Computed values

| compound | space group | system | functional | result |
|---|---|---|---|---|
| Cr3TeSe3 | P63/m | - | a learned potential, on slabs that it relaxed and DFT didn't | ⟨γ⟩_Wulff (MLIP-relaxed slabs, not DFT-relaxed) 0.59 J/m²; area fraction of the dominant facet family in the Wulff shape (MLIP-relaxed slabs, no DFT relaxation) 30 %; Wulff shape flatness (MLIP-relaxed slabs, no DFT relaxation) 1; elongation of the Wulff polyhedron based on surface slabs relaxed by a machine-learned force field instead of DFT 1.47; sphericity Ψ of the Wulff construction from slabs optimized with a machine-learned interatomic potential and not with DFT 0.95 |
| KNa3B32P36 | P-4m2 | - | a learned potential, on slabs that it relaxed and DFT didn't | ⟨γ⟩_Wulff (MLIP-relaxed slabs, not DFT-relaxed) 1.01 J/m²; area fraction of the dominant facet family in the Wulff shape (MLIP-relaxed slabs, no DFT relaxation) 66 %; Wulff shape flatness (MLIP-relaxed slabs, no DFT relaxation) 3.68; elongation of the Wulff polyhedron based on surface slabs relaxed by a machine-learned force field instead of DFT 1; sphericity Ψ of the Wulff construction from slabs optimized with a machine-learned interatomic potential and not with DFT 0.69 |
| hafnium gallium carbide Hf4GaC3 | R-3m | - | a learned potential, on slabs that it relaxed and DFT didn't | ⟨γ⟩_Wulff (MLIP-relaxed slabs, not DFT-relaxed) 2.08 J/m²; area fraction of the dominant facet family in the Wulff shape (MLIP-relaxed slabs, no DFT relaxation) 79 %; Wulff shape flatness (MLIP-relaxed slabs, no DFT relaxation) 1.05; elongation of the Wulff polyhedron based on surface slabs relaxed by a machine-learned force field instead of DFT 1; sphericity Ψ of the Wulff construction from slabs optimized with a machine-learned interatomic potential and not with DFT 0.85 |
| Ti8CdB14Sb | P3m1 | - | a learned potential, on slabs that it relaxed and DFT didn't | ⟨γ⟩_Wulff (MLIP-relaxed slabs, not DFT-relaxed) 1.27 J/m²; area fraction of the dominant facet family in the Wulff shape (MLIP-relaxed slabs, no DFT relaxation) 75 %; Wulff shape flatness (MLIP-relaxed slabs, no DFT relaxation) 5.58; elongation of the Wulff polyhedron based on surface slabs relaxed by a machine-learned force field instead of DFT 1; sphericity Ψ of the Wulff construction from slabs optimized with a machine-learned interatomic potential and not with DFT 0.59 |
| sodium magnesium tin selenide Na2MgSnSe4 | P4/nbm | face: (0 0 1) | a learned potential, on slabs that it relaxed and DFT didn't | ⟨γ⟩_Wulff (MLIP-relaxed slabs, not DFT-relaxed) 0.35 J/m²; area fraction of the dominant facet family in the Wulff shape (MLIP-relaxed slabs, no DFT relaxation) 32 %; Wulff shape flatness (MLIP-relaxed slabs, no DFT relaxation) 1; elongation of the Wulff polyhedron based on surface slabs relaxed by a machine-learned force field instead of DFT 2.96; sphericity Ψ of the Wulff construction from slabs optimized with a machine-learned interatomic potential and not with DFT 0.84; relative area of the {001} form in the equilibrium morphology (slabs optimised with a machine-learning force field, not by DFT) 0.00 % |
| Ni7Zn4Te2 | P4mm | - | a learned potential, on slabs that it relaxed and DFT didn't | ⟨γ⟩_Wulff (MLIP-relaxed slabs, not DFT-relaxed) 1.08 J/m²; area fraction of the dominant facet family in the Wulff shape (MLIP-relaxed slabs, no DFT relaxation) 49 %; Wulff shape flatness (MLIP-relaxed slabs, no DFT relaxation) 2.29; elongation of the Wulff polyhedron based on surface slabs relaxed by a machine-learned force field instead of DFT 1; sphericity Ψ of the Wulff construction from slabs optimized with a machine-learned interatomic potential and not with DFT 0.83 |
| CsAg2Zn2AsTe2 | P-4m2 | face: (0 0 1) | a learned potential, on slabs that it relaxed and DFT didn't | ⟨γ⟩_Wulff (MLIP-relaxed slabs, not DFT-relaxed) 0.40 J/m²; area fraction of the dominant facet family in the Wulff shape (MLIP-relaxed slabs, no DFT relaxation) 25 %; Wulff shape flatness (MLIP-relaxed slabs, no DFT relaxation) 1.23; elongation of the Wulff polyhedron based on surface slabs relaxed by a machine-learned force field instead of DFT 1; sphericity Ψ of the Wulff construction from slabs optimized with a machine-learned interatomic potential and not with DFT 0.95; relative area of the {001} form in the equilibrium morphology (slabs optimised with a machine-learning force field, not by DFT) 16 % |
| potassium cobalt oxide KCoO2 | P4/nmm | - | a learned potential, on slabs that it relaxed and DFT didn't | ⟨γ⟩_Wulff (MLIP-relaxed slabs, not DFT-relaxed) 0.51 J/m²; area fraction of the dominant facet family in the Wulff shape (MLIP-relaxed slabs, no DFT relaxation) 53 %; Wulff shape flatness (MLIP-relaxed slabs, no DFT relaxation) 2.4; elongation of the Wulff polyhedron based on surface slabs relaxed by a machine-learned force field instead of DFT 1; sphericity Ψ of the Wulff construction from slabs optimized with a machine-learned interatomic potential and not with DFT 0.81 |
| Li-Co-Ni compound LiCo2Ni | Immm | - | a learned potential, on slabs that it relaxed and DFT didn't | ⟨γ⟩_Wulff (MLIP-relaxed slabs, not DFT-relaxed) 1.54 J/m²; area fraction of the dominant facet family in the Wulff shape (MLIP-relaxed slabs, no DFT relaxation) 33 %; Wulff shape flatness (MLIP-relaxed slabs, no DFT relaxation) 1.15; elongation of the Wulff polyhedron based on surface slabs relaxed by a machine-learned force field instead of DFT 1.16; sphericity Ψ of the Wulff construction from slabs optimized with a machine-learned interatomic potential and not with DFT 0.94 |
| Cs2Sc6S9 | P-31m | face: (2 -1 4) | a learned potential, on slabs that it relaxed and DFT didn't | ⟨γ⟩_Wulff (MLIP-relaxed slabs, not DFT-relaxed) 0.42 J/m²; area fraction of the dominant facet family in the Wulff shape (MLIP-relaxed slabs, no DFT relaxation) 47 %; Wulff shape flatness (MLIP-relaxed slabs, no DFT relaxation) 2.62; elongation of the Wulff polyhedron based on surface slabs relaxed by a machine-learned force field instead of DFT 1; sphericity Ψ of the Wulff construction from slabs optimized with a machine-learned interatomic potential and not with DFT 0.76; fraction of the equilibrium crystal shape covered by {2−14} faces, from slabs relaxed with a machine-learning potential and not with DFT 15 % |
| BiHfS3Cl | Pnma | - | a learned potential, on slabs that it relaxed and DFT didn't | ⟨γ⟩_Wulff (MLIP-relaxed slabs, not DFT-relaxed) 0.22 J/m²; area fraction of the dominant facet family in the Wulff shape (MLIP-relaxed slabs, no DFT relaxation) 64 %; Wulff shape flatness (MLIP-relaxed slabs, no DFT relaxation) 1.08; elongation of the Wulff polyhedron based on surface slabs relaxed by a machine-learned force field instead of DFT 2.99; sphericity Ψ of the Wulff construction from slabs optimized with a machine-learned interatomic potential and not with DFT 0.76 |
| magnesium indium tin antimonide MgIn2SnSb4 | P-42m | - | a learned potential, on slabs that it relaxed and DFT didn't | ⟨γ⟩_Wulff (MLIP-relaxed slabs, not DFT-relaxed) 0.65 J/m²; area fraction of the dominant facet family in the Wulff shape (MLIP-relaxed slabs, no DFT relaxation) 27 %; Wulff shape flatness (MLIP-relaxed slabs, no DFT relaxation) 1; elongation of the Wulff polyhedron based on surface slabs relaxed by a machine-learned force field instead of DFT 1; sphericity Ψ of the Wulff construction from slabs optimized with a machine-learned interatomic potential and not with DFT 0.97 |
| lithium tantalum oxide LiTa7O12 | P-31m | - | a learned potential, on slabs that it relaxed and DFT didn't | ⟨γ⟩_Wulff (MLIP-relaxed slabs, not DFT-relaxed) 0.95 J/m²; area fraction of the dominant facet family in the Wulff shape (MLIP-relaxed slabs, no DFT relaxation) 63 %; Wulff shape flatness (MLIP-relaxed slabs, no DFT relaxation) 3.63; elongation of the Wulff polyhedron based on surface slabs relaxed by a machine-learned force field instead of DFT 1; sphericity Ψ of the Wulff construction from slabs optimized with a machine-learned interatomic potential and not with DFT 0.71 |
| potassium zinc sulfide K2Zn13S14 | P-4m2 | - | a learned potential, on slabs that it relaxed and DFT didn't | ⟨γ⟩_Wulff (MLIP-relaxed slabs, not DFT-relaxed) 0.37 J/m²; area fraction of the dominant facet family in the Wulff shape (MLIP-relaxed slabs, no DFT relaxation) 56 %; Wulff shape flatness (MLIP-relaxed slabs, no DFT relaxation) 3.26; elongation of the Wulff polyhedron based on surface slabs relaxed by a machine-learned force field instead of DFT 1; sphericity Ψ of the Wulff construction from slabs optimized with a machine-learned interatomic potential and not with DFT 0.73 |
| platinum cadmium thallium boride Pt4CdTlB2 | I-42m | face: (0 0 1) | a learned potential, on slabs that it relaxed and DFT didn't | ⟨γ⟩_Wulff (MLIP-relaxed slabs, not DFT-relaxed) 1.18 J/m²; area fraction of the dominant facet family in the Wulff shape (MLIP-relaxed slabs, no DFT relaxation) 66 %; Wulff shape flatness (MLIP-relaxed slabs, no DFT relaxation) 1.76; elongation of the Wulff polyhedron based on surface slabs relaxed by a machine-learned force field instead of DFT 1; sphericity Ψ of the Wulff construction from slabs optimized with a machine-learned interatomic potential and not with DFT 0.87; relative area of the {001} form in the equilibrium morphology (slabs optimised with a machine-learning force field, not by DFT) 24 % |
| thulium silver telluride Tm6AgTe2 | P-62m | face: (0 0 1) | a learned potential, on slabs that it relaxed and DFT didn't | ⟨γ⟩_Wulff (MLIP-relaxed slabs, not DFT-relaxed) 1.01 J/m²; area fraction of the dominant facet family in the Wulff shape (MLIP-relaxed slabs, no DFT relaxation) 43 %; Wulff shape flatness (MLIP-relaxed slabs, no DFT relaxation) 1; elongation of the Wulff polyhedron based on surface slabs relaxed by a machine-learned force field instead of DFT 1.16; sphericity Ψ of the Wulff construction from slabs optimized with a machine-learned interatomic potential and not with DFT 0.95; relative area of the {001} form in the equilibrium morphology (slabs optimised with a machine-learning force field, not by DFT) 8 % |